Simulation summary

When a C dangling bond (backed by three Si, a C adatom over a second-layer C) (charge 0; spin moment 1 μB; 0.4 Å into the amorphous SiO2 from the interface at the Si face (0001) of 4H-SiC; nearest its centre are C at 0.0 Å, Si at 2.0 Å and Si at 2.0 Å) in a stack of SiO2/4H-SiC (polar faces, model 2) is calculated with PBEsol on HSE06 geometries (remark: atoms' shifts narrowly missed their lab check; one small model of the interface), the initial-state C 1s binding-energy shift caused by the defect (one atom 0.0 Å from the defect's centre) is 0.34 eV, the initial-state Si 2p binding-energy shift caused by the defect (mean over 3 atoms 2.0 Å from the defect's centre) is 0.04 eV, the initial-state C 1s binding-energy shift caused by the defect (one atom 2.2 Å from the defect's centre) is 0.43 eV, the initial-state O 1s binding-energy shift caused by the defect (one atom 3.4 Å from the defect's centre, the lower in value of 2 sorts there) is -0.10 eV, the initial-state O 1s binding-energy shift caused by the defect (one atom 3.4 Å from the defect's centre, the higher in value of 2 sorts there) is -0.02 eV and the initial-state O 1s binding-energy shift caused by the defect (one atom 3.5 Å from the defect's centre, the lower in value of 2 sorts there) is -0.10 eV.